ScRhGa5 (P4/mmm) | HSE03 | density of states within about 0.4 eV of the Fermi level: 0.256 states/eV per atom
Sr$_2$IrAuIn$_4$ (No. 6) | GGA-PBEsol | volume: 24.2 Å³/atom
Pt$_2$CoPdNi$_4$Si$_4$ (No. 107) | vdW-DF-C09 | volume: 12.3 Å³/atom
Hf$_2$Ti$_2$SnS$_{10}$ (No. 12), 2D form, number of layers: 2 | HSE12s | mean electron effective mass: 0.44 m_e
GaAlPSb (Pm), Zn substituting for Al (site 1 of 3), 1 in 12 | r²SCAN-L (remark: doubtful: it includes the strain energy of another functional's geometry) | substitution energy: 0.66 eV
ordered Hf$_{0.5}$Zr$_{0.5}$Fe$_2$ (No. 216), Ru substituting for Fe, substitution level 1/16 | r2SCAN meta-GGA | substitution energy: -0.54 eV
Na$_2$GaBO$_4$ (No. 82) | HSE06 hybrid DFT | hole mass (harmonic mean over directions): 2.472 m_e
YAlGe (No. 139), neutral Y vacancy, supercell of 30 atoms | DFT-LDA | density of states within about 0.4 eV of the Fermi level: 0.411 states/eV per atom